{"compound": "orthorhombic TiFe₅Co₆", "space_group": "Cmmm", "method": "r2SCAN", "electrons per atom (filled shells, Ti 3d)": 3.0, "band centre from the Fermi level (filled shells, Ti 3d) [eV]": -2.84, "electrons per atom (filled shells, Fe 3d)": 6.6, "band centre from the Fermi level (filled shells, Fe 3d) [eV]": -3.63, "electrons per atom (filled shells, Co 3d)": 7.8, "band centre from the Fermi level (filled shells, Co 3d) [eV]": -2.97}
{"compound": "monoclinic Na₅SnAs₃", "space_group": "P2₁/c", "method": "r2SCAN", "electron mass (at 3° from the normal to the ab plane) [m_e]": 0.16, "electron mass (across that direction) [m_e]": 0.14}